Calculated properties

[LAK on r²SCAN geometries] amorphous Ga-Zn mixed oxide with a molar Ga-to-Zn ratio of 5:1, O atom (bonded to 2 Ga and 1 Zn; 3.56 Å from the defect) at an O vacancy holding one H (charge -1; as H on metal; the missing O was bonded to 3 Ga; nearest metals Ga at 1.3 Å, Ga at 2.0 Å, Ga at 2.4 Å, Ga at 3.0 Å and Ga at 3.5 Å) (remark: such values missed their lab check; a learned potential made the glass; metals trap two of the electrons, and in HSE06 such forms are almost never as stable as charge +1): NQCC C_Q for ¹⁷O = 3.53 MHz
[LAK on r²SCAN geometries] low-density amorphous InGaZnO4 (4.75 g/cm³), O atom (of a hydroxyl; neighbours Zn at 1.96 Å (which has 4 O), In at 2.22 Å (5 O); H at 0.963 Å; 0.96 Å from the defect) at interstitial H (charge -1; as a hydroxyl; nearest metals Zn at 2.4 Å, In at 2.7 Å, Ga at 3.0 Å, Zn at 3.4 Å and Zn at 4.0 Å) (remark: such values missed their lab check; a learned potential made the glass; metals trap two of the electrons, and in HSE06 such forms are almost never as stable as charge +1; includes a lasting rearrangement of the glass): NQCC C_Q for ¹⁷O = -7.51 MHz, η_Q = 0.46